Computed values

r2SCAN run on Ba2Ta5O9 [P4/mmm] finished: shear modulus = 127 GPa, Young's modulus = 316 GPa